Computed values

Formula	Symmetry	System	Method	Remark	Result
hydroxylated α-Al2O3(0001) surface with 15.3 bridging OH groups per nm²	-	gain peak (mostly the O-H stretch of hydrogen-bonded OH bonded to two Al and Zn) in the infrared difference spectrum (after less before, reacting groups only, field normal to the surface, 20 cm-1 line width) of the step O-SiMe3* + ZnEt2 → O-ZnEt* + SiMe3Et (earlier: SiMe3(NMe2) binds at O-H and loses NMe2 as HNMe2), cell area 1.4 nm²	r²SCAN+rVV10	such values missed their lab check in r2SCAN+rVV10; the product may have lower forms	harmonic vibrational wavenumber ν̃ 3516 1/cm
hydroxyl-terminated monoclinic HfO2(-111) with 2.3 terminal and 2.3 bridged OH per nm²	-	band of the Hf-O stretch of OH bonded to two Hf (the lower in wavenumber of 2 such; one mode per cell) at the reacting site after the step O-H* + HfCl4 → O-HfCl3* + HCl, cell area 1.3 nm²	rev-vdW-DF2	such values missed their lab check in r2SCAN+rVV10; the product may have lower forms; less sure, as it couples to atoms that were held	harmonic vibrational wavenumber ν̃ 421 1/cm
c-Si	-	sulfur–nitrogen complex (S_Si–N_i), charge 0, Cs symmetry, local vibrational mode: the 3rd highest of 3	PBEsol at r²SCAN's lattice	may depend on the cell's size and k-points	ω_harm 583 1/cm
amorphous SiO2 with a surface OH density of 4.1 nm⁻²	-	band of the Si-O stretch of OH bonded to Si (mixed with the bend of OH bonded to Si; motion of the slab's own bonds; the 2nd highest in wavenumber of 3 such; one mode per cell) at the reacting site after the step O-H* + SiMe3Cl → O-SiMe3* + HCl, cell area 1.5 nm²	PBEsol	such values missed their lab check in r2SCAN+rVV10; one small patch, and a learned potential made the glass; the product may have lower forms	harmonic vibrational wavenumber ν̃ 984 1/cm
wurtzite GaN	P63mc	Li on Ga's site next to Mn on Ga's site, charge 0, Cs symmetry, local vibrational mode: the highest of 7, mostly of atoms other than the defect's Li	RPBE at r²SCAN's lattice	-	ω_harm 781 1/cm
amorphous InGaZnO4 with a surface OH density of 6.9 nm⁻²	-	loss peak (mostly the O-H stretch of hydrogen-bonded OH bonded to Ga and In; the lower in wavenumber of 2 such) in the infrared difference spectrum (after less before, reacting groups only, field normal to the surface, 20 cm-1 line width) of the step O-SiH2(NEt2)* + H2O → O-SiH2(OH)* + HNEt2 (earlier: SiH2(NEt2)2 binds at O-H and loses NEt2 as HNEt2), cell area 1.2 nm²	r²SCAN+rVV10	such values missed their lab check in r2SCAN+rVV10; one small patch, and a learned potential made the glass; the product may have lower forms	harmonic vibrational wavenumber ν̃ 3249 1/cm
NH2/NH-terminated β-Si3N4(0001) (6.0 NH2 nm⁻², 6.0 NH nm⁻²)	-	band of the symmetric N-H stretch of weakly hydrogen-bonded NH2 bonded to Hf and Si (the lower in wavenumber of 2 such; one mode per cell) at the reacting site after the step N-HfCl2(NH2)* + NH3 → N-HfCl(NH2)2* + HCl (earlier: HfCl4 binds at N-H and loses Cl as HCl, then NH3 replaces the grafted group's Cl with NH2, releasing HCl), cell area 1.5 nm²	PBEsol	such values missed their lab check in r2SCAN+rVV10; the product may have lower forms	harmonic vibrational wavenumber ν̃ 3261 1/cm
clean Al(111)	-	band of the symmetric Mo-O stretch of O bonded to Al and Mo (one mode per cell) at the reacting site after the step MoO2Cl2 → MoO2Cl* + Cl*, cell area 1.1 nm²	PBEsol	such values missed their lab check in r2SCAN+rVV10; the product may have lower forms	harmonic vibrational wavenumber ν̃ 684 1/cm
Ge(100)-(2×1) surface made up of H–Ge–Ge–SH dimers with all SH groups on one side of the row	-	band of the bend of SH bonded to Ge (one mode per cell) at the reacting site after the step S-H* + MoO2Cl2 → S-MoO2Cl* + HCl, cell area 1.3 nm²	PBEsol	the product may have lower forms	harmonic vibrational wavenumber ν̃ 719 1/cm
zinc blende AlAs	F-43m, #216	vacancy–hydrogen complex (V_As–H_i), charge -1, Cs symmetry, local vibrational mode: the 3rd highest of 5, a bend or wag of H across its bonds to Al and Al	RPBE at r²SCAN's lattice	-	harmonic vibrational frequency (64-site supercell, single k-point) 452 1/cm
bixbyite In2O3	-	aluminum–tungsten complex (Al_In–W_In), charge +3, C1 symmetry, local vibrational mode: the only one found about its light atoms, mainly a stretch of O-Al	r2SCAN	its lab check passed, but had no case like this	ω_harm 668 1/cm; harmonic wavenumber after ¹⁶O → ¹⁸O isotopic substitution of one oxygen atom 1.82 Å from the defect's aluminum 653 1/cm
clean Mo(110)	-	band of the C-H stretch of CH3 bonded to C (the lower in wavenumber of 2 such; one mode per cell) at the reacting site after the step ZnEt2 → ZnEt* + Et*, cell area 1.1 nm²	r²SCAN+rVV10	such values missed their lab check in r2SCAN+rVV10; the product may have lower forms	harmonic vibrational wavenumber ν̃ 2348 1/cm; anharmonicity-corrected wavenumber (Morse model) 2217 1/cm; harmonic frequency with H replaced by D 1714 1/cm
clean Ir(111)	-	band of the symmetric Ir-Si stretch of SiH2 bonded to three Ir (mixed with the rock of SiH2 bonded to three Ir; bend of IrH bonded to 9 Ir and Si; one mode per cell) at the reacting site before the step SiH3* → SiH2* + H* (earlier: SiH4 dissociates at its bond to H), cell area 1.0 nm²	r²SCAN+rVV10	such values missed their lab check in r2SCAN+rVV10; one H had left the Si atom beforehand, which the equation doesn't show	harmonic vibrational wavenumber ν̃ 354 1/cm
clean Ru(0001)	-	band of the bend of CH bonded to two C, Pt and Ru (the 8th highest in wavenumber of 8 such; 2 modes per cell) at the reacting site after the step Pt(MeCp)Me3 → C9H15Pt* + H* (Pt(MeCp)Me3 dissociates at a C-H bond of the ring's methyl), cell area 1.0 nm²	rev-vdW-DF2	such values missed their lab check in r2SCAN+rVV10; the product may have lower forms	harmonic band position averaged over modes with intensities as weights 711 1/cm
2H-WS2	-	nitrogen–nitrogen complex (N_S–N_S), 2H polytype, at the measured lattice, charge 0, Cs symmetry, local vibrational mode: the highest of 8, shared by the defect's N and N	HSE06	-	ω_harm 641 1/cm
zinc blende GaP	F-43m, #216	oxygen–vacancy complex (O_P–V_Ga), charge -2, C3v symmetry, local vibrational mode: the highest of 2, 2-fold degenerate	RPBE at r²SCAN's lattice	the cell may be too small	harmonic vibrational frequency (64-site supercell, single k-point) 426 1/cm